DFT results

Calculations on YCBr in C2/m, #12 with r2SCAN+rVV10 yield an Ep,mid/Ep,max of the three principal plasma energies of 0.75.
Calculations on AcB6 in Im-3m with r2SCAN meta-GGA yield an Ep,mid/Ep,max of the three principal plasma energies of 1.
With r2SCAN meta-GGA, we obtain for CaScCo4Si4 in P4/mmm an Ep,mid/Ep,max of the three principal plasma energies of 0.78 and an a* − b* of 7.
Calculations on LiCu3S8 in P-4 with r2SCAN meta-GGA (remark: only rough, in a semimetal) yield an Ep,mid/Ep,max of the three principal plasma energies of 1.
Calculations on Cs4CdC16 in P-3m1, #164 with r2SCAN meta-GGA yield an Ep,mid/Ep,max of the three principal plasma energies of 1 and an a* − b* of 37.
With r2SCAN+rVV10, we obtain for Tl4SnSe3 in I4/mcm, #140 (remark: only rough, in a semimetal) an Ep,mid/Ep,max of the three principal plasma energies of 0.45.
With r2SCAN meta-GGA, we obtain for SrYS2 in R-3m an Ep,mid/Ep,max of the three principal plasma energies of 1, an average interband ε2 from 800 to 2500 nm of 10.1, a volume-normalized absorption cross-section of a small spherical particle in water, averaged over λ = 700–1350 nm of 19.6 μm² per μm³ and a volume-normalized absorption cross-section of a small spherical particle in water, averaged over λ = 400–700 nm of 26.0 μm² per μm³.
With r2SCAN meta-GGA, we obtain for Li2ZnGe3 in Pna21 (remark: only rough, in a semimetal) an Ep,mid/Ep,max of the three principal plasma energies of 0.80.
Calculations on NaAu in Pm-3m, #221 with r2SCAN meta-GGA yield an Ep,mid/Ep,max of the three principal plasma energies of 1.
With r2SCAN+rVV10, we obtain for NaSnSe2 in R-3m an Ep,mid/Ep,max of the three principal plasma energies of 1.
With r2SCAN meta-GGA, we obtain for LiMgPdGe in F-43m, #216 an Ep,mid/Ep,max of the three principal plasma energies of 1.
With r2SCAN meta-GGA, we obtain for Sc3Ti2N5 in R-3m, #166 an Ep,mid/Ep,max of the three principal plasma energies of 1, an average interband ε2 from 800 to 2500 nm of 10.4, a volume-normalized absorption cross-section of a small spherical particle in water, averaged over λ = 700–1350 nm of 21.5 μm² per μm³ and a volume-normalized absorption cross-section of a small spherical particle in water, averaged over λ = 400–700 nm of 15.9 μm² per μm³.
With r2SCAN meta-GGA, we obtain for LiCuS4 in P2_1/c, #14 an Ep,mid/Ep,max of the three principal plasma energies of 0.87 and an a* − b* of 35.
Calculations on KTl2 in Fd-3m, #227 with r2SCAN meta-GGA yield an Ep,mid/Ep,max of the three principal plasma energies of 1.
With r2SCAN meta-GGA, we obtain for 1H-CaAlSi an Ep,mid/Ep,max of the three principal plasma energies of 1.
Calculations on NaPtB in P-6m2, #187 with r2SCAN meta-GGA yield an Ep,mid/Ep,max of the three principal plasma energies of 1 and an a* − b* of 53.
Calculations on Na2AuIn in F-43m, #216 with r2SCAN meta-GGA yield an Ep,mid/Ep,max of the three principal plasma energies of 1.
With r2SCAN+rVV10, we obtain for YGaO in Cmcm an Ep,mid/Ep,max of the three principal plasma energies of 0.96.
Calculations on AcCBr in C2/m, #12 with r2SCAN+rVV10 yield an Ep,mid/Ep,max of the three principal plasma energies of 0.70.
Calculations on HfZrN2 in R-3m, #166 with r2SCAN meta-GGA yield an Ep,mid/Ep,max of the three principal plasma energies of 1.
With r2SCAN meta-GGA, we obtain for Ba8Ge in Fm-3m, #225 an Ep,mid/Ep,max of the three principal plasma energies of 1.
With r2SCAN+rVV10, we obtain for Ta5O11 in P-4m2, #115 an Ep,mid/Ep,max of the three principal plasma energies of 1.
With r2SCAN+rVV10, we obtain for tetragonal InTe in I4/mcm, #140 (remark: only rough, in a semimetal) an Ep,mid/Ep,max of the three principal plasma energies of 1.
With r2SCAN meta-GGA, we obtain for LiCu2Ge in Fm-3m, #225 an Ep,mid/Ep,max of the three principal plasma energies of 1.
Calculations on KB4N4 in P-6m2, #187 with r2SCAN meta-GGA yield an Ep,mid/Ep,max of the three principal plasma energies of 1.
With r2SCAN meta-GGA, we obtain for Sr2Pb in P63/mmc (remark: only rough, in a semimetal) an Ep,mid/Ep,max of the three principal plasma energies of 0.96.
Calculations on Na2Sr2Hg in I4/mmm, #139 with r2SCAN meta-GGA yield an Ep,mid/Ep,max of the three principal plasma energies of 0.83.
Calculations on Li2ZnGa in F-43m with r2SCAN+rVV10 yield an Ep,mid/Ep,max of the three principal plasma energies of 1.
With r2SCAN meta-GGA, we obtain for zinc-blende InSb (remark: only rough, in a semimetal) an Ep,mid/Ep,max of the three principal plasma energies of 1.
Calculations on TlCu2Se2 in I4/mmm, #139 with r2SCAN+rVV10 yield an Ep,mid/Ep,max of the three principal plasma energies of 1.
Calculations on Li5Pt3B in P-62m with r2SCAN meta-GGA yield an Ep,mid/Ep,max of the three principal plasma energies of 0.42.
With r2SCAN+rVV10, we obtain for Na8PdBi7Sb2 in P4/mmm, #123 an Ep,mid/Ep,max of the three principal plasma energies of 1.